We ran optPBE-vdW on Ni substituting for Co (next to 4 Si) in Y₂Co₄Si₃P in P4mm, no. 99 (1 out of 16) (remark: doubtful) and found that its net spin moment of the cell is 2.032 μB. We ran r2SCAN on the (101̄0) surface of ZrAuIn intermetallic in P6̄2m, no. 189 (film 12.4 angstroms in thickness) and found that its work function is 4.00 eV. We ran OFR2 on Cd substituting for Ge in hafnium cobalt germanide Hf₄Co₇Ge₆ in Im3̄m, no. 229 (8.33% Cd doping) and found that its density of states within about 0.4 eV of the Fermi level is 0.440 states/eV per atom. When Pb₃GeSi₄C₄Sn₄ in C2, no. 5 is calculated with PBEsol (remark: doubtful: it relaxed to a cell whose proportions differ from the given one's by over 8%), the energy of formation is 0.55 eV per atom. When a (001) film of SrMg2Ag (about 13 Å thick, with Li for the outermost Mg) is calculated with r2SCAN (remark: doubtful), the density of states within about 0.2 eV of the Fermi level is 0.587 states/eV per atom. When the (111) surface of K₂Pt intermetallic in Fm3̄m, no. 225 (film 8.6 angstroms in thickness) is calculated with vdW-DF3-opt1, the ionization potential is 3.02 eV. We ran HSE06 on a (001) film of titanium ruthenium arsenide Ti₅Ru₆As (slab thickness of about 13 Å, indexed in the ordered cell, Ti atoms nearest the surface replaced with Mn) and found that its density of states within about 0.2 eV of the Fermi level is 0.268 states/eV per atom, its spin polarisation near the Fermi level is -5.31 % and its largest spin moment on one atom is 4.366 μB. When N substituting for O in LaZrSbO₆ in P312, no. 149 (16.7% N doping) is calculated with r²SCAN+D3(BJ), the net spin moment of the cell is 1 μB and the largest spin moment on one atom is 0.723 μB. When Cl substituting for N in gamma-germanium nitride in Fd3̄m, no. 227 (12.5% Cl doping) is calculated with r2SCAN, the lattice constant a is 8.547 Å, the mean distance from the doped site to its 4 nearest neighbours is 2.501 Å and the change in volume per atom is 12.19 %. We ran r2SCAN on the (110) surface of HgGeSe in Pmn2₁, no. 31 (film 16.6 angstroms in thickness) and found that its ionization potential is 4.69 eV. We ran HSE06 on the (010) surface of BaRh2Si2 in P21/c (13.3 Å film) and found that its calculated band gap is 0.00 eV. We ran r2SCAN on the hafnium titanium tantalum nitride Hf₃Ti₂TaN₆ in C2/m, no. 12 and found that its density of states within about 0.4 eV of the Fermi level is 0.375 states/eV per atom.